Computed values

* monoclinic Mg2ZnO3 (space group Cc, No. 9), at 600 K: r²SCAN lattice thermal conductivity (a) 13 W/(m K), lattice thermal conductivity (b) 11 W/(m K), lattice thermal conductivity (c) 14 W/(m K)